{"compound": "bare monoclinic HfO2(001)", "system": "ordered monolayer of the alcohol C12H26O (R-OH → RO* + H*, R = dodecyl, H* on a surface anion)", "method": "optB88-vdW on rev-vdW-DF2 geometries", "remark": "this kind of calculation missed its lab check; at one density or more, includes a rearrangement of the surface", "grafting density that minimizes the energy per molecule (candidates 2.53 and 3.79) [molecules/nm²]": 2.53}
{"compound": "Cu(100) (clean surface)", "system": "ordered monolayer of the thiol C18H38S (R-SH → RS* + ½ H2, R = octadecyl)", "method": "optB88-vdW on rev-vdW-DF2 geometries", "remark": "this kind of calculation missed its lab check; without the metal adatoms that real thiolates bind", "SAM packing density with the lowest energy per adsorbate (3.94 vs 4.51 vs 5.26) [molecules/nm²]": 3.94}
{"compound": "pristine (100) face of TiN", "system": "ordered monolayer of the phosphonic acid C10H6F17O3P (R-PO(OH)2 → RPO3H* + ½ H2, R = 1H,1H,2H,2H-perfluorodecyl)", "method": "optB88-vdW on rev-vdW-DF2 geometries", "remark": "this kind of calculation missed its lab check", "SAM packing density with the lowest energy per adsorbate (2.8 vs 3.2 vs 3.74) [molecules/nm²]": 3.20}
{"compound": "Co(0001) (clean surface)", "system": "ordered monolayer of the carboxylic acid C5H10O2 (R-COOH → RCOO* + ½ H2, R = butyl)", "method": "r²SCAN+rVV10 on rev-vdW-DF2 geometries", "remark": "this kind of calculation missed its lab check", "SAM packing density with the lowest energy per adsorbate (3.81 vs 4.76 vs 5.44) [molecules/nm²]": 4.76}